First-principles data

1. monoclinic Sn$_4$CuPd$_2$ (C2/m): MACE-MPA-0 (machine-learned potential) formation enthalpy -0.28 eV atom⁻¹
2. tetragonal PdSrTe (I4$_1$md): vdW-DF2 formation enthalpy -1.13 eV atom⁻¹